Computed values

## IrSb3 [Im-3]
PBEsol results
lowest q = 0 optical phonon frequency ν_opt (minus sign if imaginary): 80.42 cm-1

## LaRh5 [P6/mmm]
PET-OMat-S (machine-learned potential) results
lowest q = 0 optical phonon frequency ν_opt (minus sign if imaginary): 35.91 cm-1

## CaTi2GeO6 [Fm-3m], at 6 GPa
PBEsol results
lowest q = 0 optical phonon frequency ν_opt (minus sign if imaginary): -243.0 cm-1

## LiRuP [P-62m]
PET-OMat-S (machine-learned potential) results
lowest q = 0 optical phonon frequency ν_opt (minus sign if imaginary): 160.0 cm-1

## AlBN2 [R3m]
SevenNet-l3i5 (machine-learned potential) results
lowest q = 0 optical phonon frequency ν_opt (minus sign if imaginary): 279.9 cm-1

## InGa2AlAs4 [P-4m2], -2.4% uniaxial strain along [100]
GFN1-xTB (tight binding) results
lowest q = 0 optical phonon frequency ν_opt (minus sign if imaginary): 27.48 cm-1

## lead(II) selenide (PbSe) [Cmcm], +2.4% uniaxial strain along [100]
LDA results
lowest q = 0 optical phonon frequency ν_opt (minus sign if imaginary): 31.99 cm-1

## Sm2AuAgSb4 [P-4m2]
PET-OMat-S (machine-learned potential) results
remark: not the ground state
lowest q = 0 optical phonon frequency ν_opt (minus sign if imaginary): 41.84 cm-1

## cinnabar-type mercuric selenide [P3221]
LDA results
lowest q = 0 optical phonon frequency ν_opt (minus sign if imaginary): 28.90 cm-1

## 4H-zinc sulphide, started as P63mc (form 2)
PBE results
lowest q = 0 optical phonon frequency ν_opt (minus sign if imaginary): 53.79 cm-1
average ε_∞: 5.884
mean long-wavelength refractive index: 2.426
birefringence (n_e − n_o): 0.011
expt.: ZnS (cubic, F-43m): electronic permittivity 5.13; ZnS (phase not stated): refractive index 2.36 (Ag-activated scintillator); ZnS (wurtzite, P63mc): size of the birefringence 0.004 (single crystal, at 1400 nm)

## Cu6InBi [Pmm2]
PET-MAD-S 1.6 (machine-learned potential) results
lowest q = 0 optical phonon frequency ν_opt (minus sign if imaginary): 64.66 cm-1

## YAl3N4 [Cm], on the lattice of InAl3N4
PBEsol results
lowest q = 0 optical phonon frequency ν_opt (minus sign if imaginary): 123.6 cm-1
average ε_∞: 5.507
mean long-wavelength refractive index: 2.347

## ScGa2AlS6 [R3]
SevenNet-l3i5+D3(BJ) (machine-learned potential) results
lowest q = 0 optical phonon frequency ν_opt (minus sign if imaginary): 83.55 cm-1

## titanium orthosilicate (TiSiO4) [I-4]
optB88-vdW results
remark: doubtful: it relaxed to a cell whose proportions differ from the given one's by over 8%
lowest q = 0 optical phonon frequency ν_opt (minus sign if imaginary): 107.4 cm-1

## YbZrS2F2 [P4mm]
SevenNet-0 (machine-learned potential) results
lowest q = 0 optical phonon frequency ν_opt (minus sign if imaginary): 85.98 cm-1

## Ga5InN6 [R3]
MACE-MPA-0 (machine-learned potential) results
lowest q = 0 optical phonon frequency ν_opt (minus sign if imaginary): 122.4 cm-1

## ordered Ge0.375Si0.625 [Amm2]
LDA results
lowest q = 0 optical phonon frequency ν_opt (minus sign if imaginary): 77.10 cm-1

## Pt3Cu [Pmmm], at 5 GPa
PET-MAD-S 1.6 (machine-learned potential) results
lowest q = 0 optical phonon frequency ν_opt (minus sign if imaginary): 79.26 cm-1

## Fe3AlSi [Pm-3m]
PET-OMat-S (machine-learned potential) results
lowest q = 0 optical phonon frequency ν_opt (minus sign if imaginary): -75.16 cm-1

## ordered Hg0.25Zn0.75Te [P3m1]
SevenNet-l3i5+D3(BJ) (machine-learned potential) results
lowest q = 0 optical phonon frequency ν_opt (minus sign if imaginary): 19.69 cm-1

## InB4Ge [Pmmm]
MACE-MPA-0 (machine-learned potential) results
lowest q = 0 optical phonon frequency ν_opt (minus sign if imaginary): -249.3 cm-1

## InAuS3 [C2/c]
PET-OMAD-S (machine-learned potential) results
lowest q = 0 optical phonon frequency ν_opt (minus sign if imaginary): 43.05 cm-1

## GeBi2Te4 [R-3m], at 2 GPa
GFN1-xTB (tight binding) results
lowest q = 0 optical phonon frequency ν_opt (minus sign if imaginary): -147.5 cm-1

## scandium disilicate (Sc2Si2O7) [P21/m], on the lattice of Y2Si2O7
PBEsol results
lowest q = 0 optical phonon frequency ν_opt (minus sign if imaginary): -104.2 cm-1
average ε_∞: 3.617
mean long-wavelength refractive index: 1.902
expt.: unstrained Sc2Si2O7 (thortveitite, C2/m): refractive index 1.756 (single crystal, at 589 nm, least principal value)

## YSc2InN4 [I4/mmm]
PBEsol results
lowest q = 0 optical phonon frequency ν_opt (minus sign if imaginary): 107.3 cm-1

## YGaN2 [P4/mmm]
PET-MAD-S 1.6 (machine-learned potential) results
lowest q = 0 optical phonon frequency ν_opt (minus sign if imaginary): -244.8 cm-1

## ordered AuCl0.5I0.5 [P4mm]
MACE-MPA-0+D3(BJ) (machine-learned potential) results
lowest q = 0 optical phonon frequency ν_opt (minus sign if imaginary): -62.03 cm-1

## ordered CdSe0.5Te0.5 [R3m], -3% biaxial strain in the (0001) plane
vdW-DF2 results
lowest q = 0 optical phonon frequency ν_opt (minus sign if imaginary): 31.77 cm-1

## AuCuSnBi [P3m1]
PET-OMat-S (machine-learned potential) results
lowest q = 0 optical phonon frequency ν_opt (minus sign if imaginary): 61.41 cm-1

## ordered In0.875Al0.125N [Cm]
GFN1-xTB (tight binding) results
lowest q = 0 optical phonon frequency ν_opt (minus sign if imaginary): 64.98 cm-1

## ordered Sc0.5Al0.5N [P3m1], -1.5% biaxial strain in the (0001) plane
PBE results
lowest q = 0 optical phonon frequency ν_opt (minus sign if imaginary): 191.0 cm-1
average ε_∞: 5.839

## CaMgNCl [I-4m2]
PET-MAD-S 1.6 (machine-learned potential) results
lowest q = 0 optical phonon frequency ν_opt (minus sign if imaginary): -213.2 cm-1